Crystal & Method & Remark & Result \\
\hline
R-3 Mo3Te4(11-20) on P-4m2 AlInP2(100) [zincblende (110)] & r2SCAN+rVV10 & this method failed a lab check: work of separation & work of separation W$_{sep}$ 0.544 J m-2 \\
film of cubic Ar(110) on rhombohedral Al$_{2}$O$_{3}$(01$\bar{1}$2), coincidence cell 3 & r2SCAN+rVV10 & - & work of separation W$_{sep}$ 0.206 J m-2; shortest distance across the interface 2.90 Å; interface dipole -0.573 eV \\
film of cubic CdTe(111)B on tetragonal BaTe$_{3}$(101), coincidence cell 3 & r2SCAN+rVV10 & - & work of separation W$_{sep}$ 0.582 J m-2; shortest distance across the interface 2.77 Å; interface dipole 1.08 eV \\
film of cubic Mg$_{2}$Ge(110) on tetragonal CuInSe$_{2}$(101) & r2SCAN+rVV10 & - & work of separation W$_{sep}$ 1.14 J m-2; shortest distance across the interface 2.60 Å; interface dipole -0.855 eV \\
film of α-Al(111) on hexagonal ZrB$_{2}$(0001) & r2SCAN+rVV10 & - & work of separation W$_{sep}$ 3.55 J m-2; shortest distance across the interface 2.77 Å; contact potential difference V$_{CPD}$ -0.626 eV \\
film of WC-type ZrTe(11$\bar{2}$0) on trigonal BaZnO$_{2}$(10$\bar{1}$0) & r2SCAN+rVV10 & this method failed a lab check: work of separation & work of separation W$_{sep}$ 2.27 J m-2 \\
film of α-Ta(110) on monoclinic AlGa$_{3}$N$_{4}$(010) [wurtzite (11-20)] & r2SCAN+rVV10 & this method failed a lab check: work of separation & work of separation W$_{sep}$ 3.05 J m-2 \\
film of tetragonal ZnSnP$_{2}$(110) on cubic Si(100), coincidence cell 4 & r2SCAN+rVV10 & - & work of separation W$_{sep}$ 1.70 J m-2; shortest distance across the interface 2.24 Å; interface dipole 0.113 eV \\